compound, symmetry, system, functional, remark, result, experimental value
Cu3Au-type Ni3Pt(111) slab, -, d_slab = 6.3 Å, WC, doubtful: it includes the strain energy of another functional's geometry, γ_surf 2.12 J m-2, -
columbium (Nb), -, "point defect Li_{Nb}, 1 of 32 replaced", LDA, -, a-axis length 3.241 Å; average distance from the dopant site to its 8 nearest neighbors 2.783 Å; relative change in volume per atom -0.676 %, -
CsCl-type TlCa, -, "point defect Hf_{Ca}, dopant: Hf, 6.25%", PBE, -, DOS near EF (about ±0.4 eV) 0.547 states/eV per atom, -
IrCu2Al3, C2/m, "Zn substituting for Al (14-fold site), 1 in 12", r2SCAN, doubtful: it includes the strain energy of another functional's geometry, substitutional energy 0.34 eV, -
SnSi7C8, Cm, "N substituting for C (site 8 of 8), 6.25% N", r2SCAN, -, a-axis length 21.22 Å; lattice parameter b 3.134 Å; unit-cell edge length c 5.438 Å; average distance from the dopant site to its 4 nearest neighbors 1.950 Å; relative change in volume per atom -0.434 %, -
moly disulfide (MoS2), -, "point defect Cl_{S} in a sheet, dopant: Cl, 4.17%", LDA, doubtful, E_vac − EF 4.50 eV, -
hafnium(IV) oxide (HfO2), P4_2/nmc, "(100) slab, d_slab = 14.4 Å", HSE06@PBE, -, "calculated direct gap Eg,dir 5.598 eV", bulk HfO2 (phase not stated): smallest direct gap 5.9 eV
GeSi4C(010) slab, Imm2, d_slab = 5.4 Å, SevenNet-0 (machine-learned potential), -, γ_surf 0.93 J m-2, -
NiPdGe2, Pmn2_1, -, PBE, -, a-axis length 3.564 Å; lattice parameter b 5.616 Å; unit-cell edge length c 6.080 Å; D_calc 8.470 g cm⁻³; mean nearest-neighbour distance 2.436 Å; minimum distance between any two atoms 2.426 Å, -
B5P3As2, R3m, "neutral B interstitial, 40-atom cell, from the pure elements", r2SCAN, -, E_form 5.25 eV, -
ZnMg5O6(100) slab, C2/m, d_slab = 6.3 Å, PBEsol, -, calculated band gap Eg 3.01 eV, -
ScBi2SbSe2Te4, Pm, "atomically thin sheet, layer count 2", HSE06, doubtful, EA 4.35 eV, -
TaNbP2, Pc, "(010) surface, 9.4 Å film", WC, doubtful: it includes the strain energy of another functional's geometry, γ_surf 2.65 J m-2, -
wurtzite aluminum monophosphide(10-10) slab, P6_3mc, d_slab = 10.1 Å, vdW-DF-cx, doubtful: it includes the strain energy of another functional's geometry, γ_surf 1.00 J m-2, -
Sn3Ge, Cc, -, PBEsol, -, mean atomic volume 28.4 Å³/atom, -
InSbSTe2, -, sheet, HSE06, doubtful, EA 5.09 eV, -
α-tricadmium tellurate, -, "point defect N_{O} (site 2 of 3), dopant: N, 8.33%", HSE06@PBE, doubtful, calculated widest gap in the density of states around EF 1.666 eV, -
ordered GeS0.5Te0.5, Cm, "point defect Al_{Ge} (site 1 of 2), 1 of 18 replaced", AM05, doubtful: it includes the strain energy of another functional's geometry, substitutional energy -0.43 eV, -
BiNaSe2(11-20) slab, R3m, d_slab = 7.4 Å, PBE, -, valence band maximum below the vacuum level 5.11 eV, -
NiRhAs(100) slab, P4/nmm, d_slab = 3.6 Å, PBEsol, -, DOS near EF (about ±0.2 eV) 0.850 states/eV per atom, -
BaFe2PAs, I4mm, "(100) surface, 7.7 Å film", WC, doubtful, E_vac − EF 3.39 eV, -
ruthenia (RuO2), P4_2/mnm, "(001) slab, d_slab = 4.7 Å", PBEsol, -, calculated band gap Eg 0.00 eV, "bulk RuO2 (rutile, P42/mnm): band gap 0 eV (metallic, no gap)"
CaCH2O3Cl, C2/m, "neutral Cl-on-Ca antisite, 32-atom cell", PBE+D3, doubtful, calculated widest gap in the density of states around EF 1.790 eV, -
AlBN2, P-4m2, -, PW91, doubtful: the cell and its end members may not have kept one structure, ΔE_mix vs. F-43m BN and F-43m AlN 336.6 meV atom⁻¹, -
In3AlAsSb3, R3m, -, PBE, doubtful: it includes the strain energy of another functional's geometry, formation energy per atom -0.14 eV atom⁻¹, -
Sc5Si3, P6_3/mcm, "neutral point defect V_{Si}, 32-atom simulation cell, Sc-rich chemical potentials", PET-OMat-S (machine-learned potential), -, E_form 0.99 eV, -
ordered Si0.5Ge0.5, P3m1, -, LDA, -, calculated widest gap in the density of states around EF 0.433 eV; calculated E_gap (HOMO-LUMO) 0.433 eV, "Si0.5Ge0.5 (alloy, amorphous): optical gap 1.45 eV (film, hydrogenated a-Si,Ge:H, about 50 at.% Ge, glow discharge, Tauc plot)"
Ga4Al2In2As5N3, Pm, -, PET-MAD-S 1.6 (machine-learned potential), -, formation energy per atom -0.31 eV atom⁻¹, -
ordered Si0.5Ge2.5N4, Pm, "neutral point defect V_{N} (site 4 of 8), supercell of 28 atoms", PBE, "doubtful: the moment doesn't fit the electron count, so bands are partly filled on this k-mesh", total magnetization of the cell 0.555 μ_B; highest spin magnetic moment among all atomic sites 0.085 μ_B, -
CoNi2Si6, Immm, "(100) surface, 5.7 Å film", PBE, -, E_vac − EF 4.88 eV, -
Tl3Al3P3SbAs2, P31m, -, PET-OMat-S+D3(BJ) (machine-learned potential), -, mean atomic volume 26.0 Å³/atom, -
CdZnS2, R3m, "(11-20) surface, 5.9 Å film", HSE06, -, "calculated direct gap Eg,dir 3.155 eV", -